Computed values

r2SCAN on HSE06 geometries predicts that a pair made of hydrogen in an interstitial position and a fluorine atom occupying an oxygen lattice site in cubic Y2O3 [Ia-3, No. 206] (charge -1, spin 1/2, about C1 symmetry, nucleus: Y with 5 O at 2.20 to 2.34 Å and 1 F at 2.35 Å, with the most spin) (remark: hardly checked against measurements for such a metal; the orbital term is left out, and may be large; the isotropic part lacks core polarization) has a ⁸⁹Y isotropic hyperfine coupling constant of -50.2 MHz and an anisotropic ⁸⁹Y hyperfine parameter b (A∥ = a + 2b) of -2.56 MHz.